{"compound": "single Ag adatom at a close-packed step on the Pt(100) surface", "method": "transition-state theory on RPBE with r²SCAN+rVV10's prefactor", "remark": "the same calculation in r2SCAN+rVV10 missed its lab check on barriers", "terrace diffusion hop rate per path at 25 °C [s⁻¹]": 260000, "terrace diffusion hop rate per path at 100 °C [s⁻¹]": 6.6e+06, "terrace diffusion hop rate per path at 250 °C [s⁻¹]": 2.6e+08, "terrace diffusion hop rate per path at 400 °C [s⁻¹]": 2e+09}
{"compound": "single Ti adatom at a square-microfacet (A-type) step on the Cu(111) surface", "method": "transition-state theory on PBEsol with r²SCAN+rVV10's prefactor", "remark": "the same calculation in r2SCAN+rVV10 missed its lab check on barriers; the adatom is metastable, as it's lower once it enters or rearranges the surface; only a scale, as the barrier is under 3 kT", "terrace diffusion hop rate per path at 25 °C [s⁻¹]": 1.1e+12, "terrace diffusion hop rate per path at 100 °C [s⁻¹]": 1.2e+12, "terrace diffusion hop rate per path at 250 °C [s⁻¹]": 1.2e+12, "terrace diffusion hop rate per path at 400 °C [s⁻¹]": 1.2e+12}
{"compound": "one adsorbed antimony atom at a step with a triangular microfacet (B type) on the (111) surface of gold", "method": "transition-state theory on r²SCAN+rVV10", "remark": "this method missed its lab check on barriers; only a scale, as the barrier is under 3 kT", "terrace diffusion hop rate per path at 250 °C [s⁻¹]": 1.3e+11, "terrace diffusion hop rate per path at 400 °C [s⁻¹]": 2.5e+11}
{"compound": "single Pd adatom at a square-microfacet (A-type) step on the Rh(111) surface", "method": "transition-state theory on PBEsol", "remark": "the same calculation in r2SCAN+rVV10 missed its lab check on barriers; only a scale, as the barrier is under 3 kT", "terrace diffusion hop rate per path at 250 °C [s⁻¹]": 8.7e+10, "terrace diffusion hop rate per path at 400 °C [s⁻¹]": 1.7e+11}